DFT results

HfZrCo₄ in F4̄3m, no. 216 by SevenNet-l3i5 (machine-learned potential) → lowest optical phonon at the zone centre (negative if imaginary) 102.9 cm⁻¹
VMnFeGa in F4̄3m, no. 216 by r2SCAN (remark: doubtful) → lowest optical phonon at the zone centre (negative if imaginary) 162.7 cm⁻¹